Computed values

Ba4Au3Al [Pmm2], neutral Al vacancy, 32-atom cell, from the pure elements by r2SCAN -> E_form 0.28 eV
LiSc2RuO6 (lithium scandium ruthenium oxide) [P2_1/c], neutral vacancy on the O sublattice (V_O) (site 2 of 3), 40-site supercell, all Δμ = 0 relative to the elemental phases by r2SCAN (remark: not the ground state) -> E_form 3.99 eV
Y5S7 (yttrium sulfide) [C2/m], neutral vacancy on the S sublattice (V_S) (site 4 of 4), 36-atom cell, S-rich growth conditions by PBEsol -> E_form 4.41 eV
NbVMo8Si6 [C2], neutral Si vacancy (next to 8 Mo, 1 Nb and 1 V), 32-atom cell, from the pure elements by r2SCAN+SOC (remark: doubtful: it includes the strain energy of another functional's geometry) -> E_form 3.31 eV
Fe3Co intermetallic [P4/nmm], neutral vacancy on the Fe sublattice (V_Fe) (site 1 of 3), 32-atom cell, Co-rich growth conditions by r2SCAN -> E_form 2.02 eV
AgCu2 intermetallic [C2/m], neutral Cu-on-Ag antisite (Cu_Ag) (12-fold site), 36-atom cell, Ag-rich growth conditions by HSE06 (remark: doubtful: it includes the strain energy of another functional's geometry) -> E_form 0.04 eV
Hf3PtSe8 (hafnium platinum selenide) [P-3m1], neutral Hf interstitial (Hf_i), 36-site supercell, all Δμ = 0 relative to the elemental phases by PET-OMAD-S+D3(BJ) (machine-learned potential) -> E_form -1.30 eV
HfZr6In [P4/mmm], neutral Hf interstitial, 32-atom cell, from the pure elements by HSE06 (remark: doubtful: it includes the strain energy of another functional's geometry) -> E_form 3.64 eV